First-principles data

USeO5 in P21/m, sheet, 1 layer / HISS / EA 3.48 eV
Nb5Ga3, (101) film, about 11 Å thick, with W for the outermost Nb / hybrid DFT (HSE06) / vacuum work function 4.38 eV
MgAgLa4HgSn in Pmmm / hybrid DFT (HSE06) / isotropic aggregate V_S 1.727 km s⁻¹ / Debye temperature from elastic constants 184.5 K
CrPt7 in Fm-3m / DFT (r2SCAN) / B_0 253 GPa
MgCd2STe2 in Cm / PET-MAD-S 1.6 (machine-learned potential) / mean atomic volume 30.9 Å³/atom
WPO4F in C2/c / rMS-RPBEl / DOS near E_F (about ±0.4 eV) 0.679 states/eV per atom
Li2O in Pnma, iridium substituting for lithium (Ir_Li) (3-fold site), dopant: Ir, 12.5% / DFT (r2SCAN) / average distance from the dopant site to its 3 nearest neighbors 2.122 Å / ΔV_atom/V_atom 23.82 %
LaPtGa2Al in Imm2, (100) surface, 17.0 Å film / DFT-PBEsol / DOS near E_F (about ±0.2 eV) 0.581 states/eV per atom
CoPd2Ni in Cmmm, Zn substituting for Ni, 1 in 8 / DFT-PBEsol / DOS near E_F (about ±0.4 eV) 1.318 states/eV per atom / DOS spin polarization near E_F -65.36 % / total spin moment m_s of the cell 24.82 Bohr magnetons / largest on-site spin moment 1.949 Bohr magnetons
Hg2ZnTe3 in I-4m2, P substituting for Te (next to 4 Hg), 1 in 15 / DFT-PBEsol / computed HOMO-LUMO gap 0.000 eV
Ba2Cu4Zn5 in C2/m, (100) face, 5.1 Å thick layer / DFT-PBEsol / DOS near E_F (about ±0.2 eV) 0.578 states/eV per atom
GaAl2B2P3N2 in Imm2 / TM / DOS near E_F (about ±0.4 eV) 0.090 states/eV per atom
MoVSe2Te2 in Pm, two-dimensional (2D) nanosheet, 3-layer stack / hybrid DFT (HSE06) / computed band-gap energy 0.00 eV
PbMn2Br6 in C2/m, two-dimensional (2D) nanosheet, 2-layer stack / TASK / EA 2.81 eV
ordered Sn0.0625Ge0.375Si0.5625 in Pm, neutral tin-on-silicon antisite (Sn_Si) (site 2 of 9), simulation box of 32 atoms / DFT-PBEsol / computed HOMO-LUMO gap 0.000 eV
RuIn3 in P42/mnm / vdW-DF2 / computed lowest direct band-gap energy E_dir 0.550 eV